Task: estimate the harmonic transition-state theory on optB88-vdW//rev-vdW-DF2 result for the reaction AlH2I* → AlHI* + H* on Mo(110) (remark: the same calculation in rev-vdW-DF2 missed its lab check on barriers).
Answer: log10 of the reaction probability per gas-surface collision at 300 °C 0.0

Q: What does r2SCAN give for an O atom (neighbours Ga at 1.81 Å (which has 4 O), Zn at 1.97 Å (5 O), In at 2.10 Å (5 O); 3.6 Å from the defect) at interstitial H (charge -1; as H on metal; nearest metals Ga at 1.6 Å, Zn at 1.7 Å, In at 2.9 Å, Zn at 3.0 Å and Zn at 3.5 Å) in amorphous InGaZnO4 (remark: such values missed their lab check; a learned potential made the glass; usually not the lowest form at this charge; includes a lasting rearrangement of the glass)?
A: The ¹⁷O C_Q is -3.54 MHz and the electric-field-gradient (EFG) asymmetry η is 0.85.

Task: estimate the r2SCAN + SOC + Boltzmann transport with a constant mean free path result for ZrRuAs (space group P-62m) (r2SCAN structure) (remark: the same calculation in r2SCAN missed its lab check; so anisotropic that a polycrystal's value can lie far from the mean).
Answer: Hall carrier concentration nH at 295 K (from the magnitude of the mean RH) 0.945 ×10²² cm⁻³ and μH(295 K) per nm of mean free path 3.98 cm²/Vs

Q: What does PBE0-D3(BJ)//ωB97X-D3(BJ) give for gaseous ReO(OMe)⁺ (quartet, cation of: methoxooxorhenium) (remark: the doublet is spin-contaminated, so the true gap may differ much)?
A: The doublet–quartet electronic energy gap (ED − EQ) is 0.56 eV.

Task: estimate the HSE06 on r2SCAN geometries (VASP) result for Hf solute atom at an Si lattice site, coherent TB on (111), in Si (elemental silicon) (space group Fd-3m) (charge 0, relative to its site in the bulk) (remark: not checked against measurements; a lower structure may be missing).
Answer: site energy at 1.2 Å from the fault center (hexagonal stacking) -0.047 eV and relative energy of the site with local cubic stacking at a distance of 2.0 Å from the middle of the fault -0.347 eV

Q: What does HSE06-D3(BJ)//r2SCAN+rVV10 give for the etch step *HfF + HF(g) → *HfF-F + H (on 1 O) (HF splitting its H-F bond; once the site has reacted with 1 HF) on m-HfO2(-111), clean surface (1.31 nm² cell) (remark: not checked against measurements; a higher saddle may lie on the way; the saddle covers only a later part of the step; the saddle covers only part of the step)?
A: The reverse barrier is 0.01 eV.

Task: estimate the ωB97M-V//ωB97X-D3(BJ) result for gaseous IrF(NH2)⁻ (anion of: amidofluoroiridium).
Answer: spin multiplicity of the lowest electronic state 3

Task: estimate the ωB97M-V/SMD//B3LYP-D4 result for the aqueous cleavage of the Zn-O bond of Zn(OH)(H2O)2-OGa(OH)2(H2O) (a cluster model of an oxide of In, Ga, Zn or Sn, such as IGZO or ITO) by oxalic acid (3 further explicit waters, etchant at 1 mol/L, a path on which the metal first binds the new group) (remark: this method missed its lab check; includes the metal's uptake of water; the metal may hold too few waters; forms with a further bridge, which can be much lower, were left out).
Answer: relative Gibbs energy of TS4 (Zn-O bond breaking, 25 °C, separated reactants set to zero) -47.3 kJ mol⁻¹ and product-complex free energy at 25 °C, referenced to the free reactants -67.2 kJ mol⁻¹

Task: estimate the r2SCAN+rVV10 result for Y_Al at the 180° domain wall parallel to (21-30) in hexagonal wurtzite AlN (an IDB* with a kink every 2½ cells, whose step moves those kinks, at +4% biaxial strain across the polar axis, charge 0, one defect per 83 Å² of wall) (remark: not checked against measurements).
Answer: defect binding energy at the domain wall, where positive values favor binding 0.187 eV and magnitude of the defect energy difference between the two domains 0.000 eV

Q: What does r2SCAN give for Cr solute atom at an Cu lattice site, coherent TB on (111), in Cu (copper) (space group Fm-3m) (remark: not checked against measurements)?
A: The segregation energy at the site closest to the fault plane (negative = bound) is -0.001 eV and the ΔE_seg (most favorable site near the fault, negative = segregation favored) is -0.005 eV.

Task: estimate the ωB97X-D3(BJ) result for gaseous MoO2I2⁻ (doublet, anion of: diiododioxomolybdenum).
Answer: distance from central Mo to ligand O 1.696 Å, distance from central Mo to ligand I 2.669 Å, angle subtended at Mo by two I atoms 97 °, ∠I–Mo–O 110 ° and angle subtended at Mo by two O atoms 117 °

Q: What does LDA + Landauer transport give for Co substituting for Ru at the Σ3 (112)[1-10] symmetric tilt grain boundary in CsCl-type RuAl (4.59 solute atoms per nm²) (remark: the same calculation in r2SCAN missed its lab check on pure metals' clean boundaries; the solute changed the boundary's structure; what a magnetic solute adds depends strongly on the functional; may not be converged)?
A: The specific resistance, ↑ spin channel only is 2.49 fΩ m² and the RA of the spin-down channel alone is 1.73 fΩ m².

Q: What does r2SCAN+rVV10 give for H2O adsorbed on a full inhibitor layer of aniline (bound by aniline → C6H6N* + ½ H2; 4.5 per nm²) on bare TiN(100) surface (1.78 nm² cell)?
A: The change in the cell's dipole moment on adsorption (positive if its positive end points outward) is 0.03 e Å, the adsorption-induced work function change is -0.03 eV, the ZPE correction to the adsorption energy is 0.11 eV and the entropy change on adsorption (harmonic approximation, 250 °C, 1 bar) is -162 J/(mol K).

Task: estimate the CCSD(T)//ωB97X-D3(BJ) result for the gas-phase reaction WF6 + cyclo[OSiH2OSiH2] → W(OSiH2OSiH2F)F5 (second reactant: a molecular model of a siloxane ring of two Si; surface modeled: silica) (remark: not checked against measurements; its basis overbinds saddles with such heavy atoms, so the barrier is probably too low).
Answer: ΔH‡(298 K) relative to separated reactants on the singlet surface -10.1 kJ mol⁻¹

Task: estimate the r2SCAN result for H_i migration in rhombohedral perovskite lanthanum aluminium oxide (path: the lowest for long-range travel within one plane, charge -1) (remark: rough, as the host's stress is far from linear; a rival form or path lies close; not checked against measurements).
Answer: pressure derivative of the migration barrier, dE_m/dP 6.1 Å3, rate of change of the diffusion barrier with equibiaxial tensile strain in the (001) plane -272 meV/%, min. dE_m/dε over orientations (uniaxial stress ∥ [100], tensile ε > 0) -131 meV/% and largest (most positive) strain coefficient of the migration energy among orientations, under uniaxial tension along [100] 50 meV/%

Task: estimate the ωB97M-V//ωB97X-D3(BJ) result for the gas-phase ligand exchange Rh(C2H4)2Cp + AlH3 → RhH(C2H4)2 + AlH2Cp (remark: not checked against measurements).
Answer: enthalpy of the singlet transition state for step 1 of 2 relative to the separated reactants at 298 K 17.9 kJ mol⁻¹